Simulation summary

| compound | system | functional | remark | result | measured |
|---|---|---|---|---|---|
| MnP-type nickel monosilicide | -2% equibiaxial strain in (010) | DFT-LDA | doubtful: the k-mesh, or the interpolation on it, may be too coarse | electronic density of states near the Fermi level (within about 0.2 eV) 0.230 states/eV per atom | - |
| purple plague (AuAl2) | - | GGA-PBE | - | c44 51.51 GPa; Hill-averaged Poisson ratio 0.333; longitudinal acoustic velocity (polycrystalline average) 4.622 km/s; transverse sound velocity v_t of the polycrystalline aggregate 2.311 km/s; Θ_D (elastic) 292.3 K | Debye temperature = 297 K (CaF2 type, calorimetric, from 1.4-4.2 K heat capacity, low-temperature calorimetry) |